Calculated properties

1. monoclinic SnCdZn$_2$O$_4$ in Pm: optB88-vdW hole eff. mass (directional harmonic avg.) 1.400 m_0
2. N-phase sodium niobium oxide: SevenNet-0+D3(BJ) (machine-learned potential) C44 34.03 GPa, Voigt-Reuss-Hill Poisson ratio ν$_{VRH}$ 0.326, v$_L$ (polycrystal) 6.176 km s⁻¹, aggregate shear-wave velocity V$_S$ 3.141 km s⁻¹, Debye temperature Θ$_D$ from the average sound velocity 454.8 K
3. SrSnPb2 in P4/mmm, at 1.5 GPa: r2SCAN cell parameter a 4.906 Å, c-axis length 4.894 Å, calculated density 8.751 g/cm^3, average nearest-neighbor distance ⟨d$_{NN}$⟩ 3.465 Å, shortest Pb–neighbor distance in the first coordination shell 3.465 Å, largest Pb–ligand distance in the first coordination shell 3.469 Å
4. monoclinic ordered Mg$_{0.25}$Cd$_{0.5}$Zn$_{0.25}$Se in Pm: PBEsol hole eff. mass (directional harmonic avg.) 0.286 m_0